Calculated properties

We ran hybrid DFT (HSE06) on the $\mathrm{N_{O}}$ defect in α-NbO$_2$ (16f position, CN = 3 (Nb), average neighbour distance 2.08 Å) (remark: this charge state isn't settled) and found that its distance from the N atom to its nearest neighbour, Nb (charge +1) is 1.86 Å, its displacement of the N atom from the lattice site (charge +1) is 0.03 Å, its distance from the N atom to its nearest neighbour, Nb (charge 0) is 1.90 Å, its displacement of the N atom from the lattice site (charge 0) is 0.19 Å, its distance from the N atom to its nearest neighbour, Nb (charge -1) is 1.86 Å and its displacement of the N atom from the lattice site (charge -1) is 0.05 Å.